Crystal, Symmetry, Functional, Remark, p-type doping limit above the VBM [eV], n-type doping limit below the CBM [eV]
wurtz-stannite AgCd2GaS4, -, r2SCAN with HSE06 band edges, -, 0.70, 0.24
clinoenstatite (MgSiO3), -, r2SCAN with HSE06 band edges, only lower bounds, 0.94, 0.93
Al4Sb3As, "P-43m, #215", r2SCAN+rVV10 with HSE06 band edges, -, -0.45, -0.44
Ga3AlN4, "Pm, #6", r2SCAN with HSE06 band edges, -, 0.29, -0.85
beta-ZrNBr, -, r2SCAN+rVV10 with HSE06 band edges, -, 0.32, -1.30
Mg2SnGeN4, "Pmn21, #31", r2SCAN with HSE06 band edges, -, 1.14, -0.08
6H-ZnS, P63mc, r2SCAN with HSE06 band edges, -, -0.33, 0.18
CaAgP, "P-62m, #189", r2SCAN with HSE06 band edges, -, -1.04, -0.25
3R-CuGaO2, -, r2SCAN with HSE06 band edges, -, -0.71, 0.66
GeAs2O4, "P21/c, #14", r2SCAN with HSE06 band edges, "Its two limits cross in one growth, so at every Fermi level some native defect's formation energy is below zero, and by these energies the crystal would disorder or decompose in that growth", 1.75, 2.48
Ta3N5, Cmcm, r2SCAN with HSE06 band edges, -, 1.38, -0.60
Ta2RuPtSn2, "I-42d, #122", r2SCAN with HSE06 band edges, -, 0.50, 0.30